DFT results

Formula, Space group, Functional, Result
GaPt2Mg2, C2/c, r2SCAN meta-GGA, unscreened free-carrier plasma energy ħω_p 4.03 eV; lowest bare plasma energy over all polarisations 3.09 eV; lowest plasmon energy 14.97 eV; localized surface plasmon resonance quality factor −ε_1/ε_2 at 633 nm 0.25; fraction of incident sunlight absorbed by an opaque specimen 39 %; luminous transmittance T_lum for a 10 nm thin film 31 %
Pd3Ag2O8, C2/m, r2SCAN meta-GGA, product of resistivity and electron mean free path along the least favourable axis 132 ×10⁻¹⁶ Ω m²; transport spin polarisation -2 %
indium sulfoiodide (InSI), Pmmn, r²SCAN+rVV10, In–S nearest-neighbor distance 2.62 angstrom; In–I nearest-neighbor distance 2.90 angstrom
MnGdKS3, Cmcm, r²SCAN+rVV10, average Bader volume of K 21.5 Å^3; average Bader volume of Gd 16.5 Å^3; average Bader volume of Mn 13.0 Å^3; average Bader volume of S 32.8 Å^3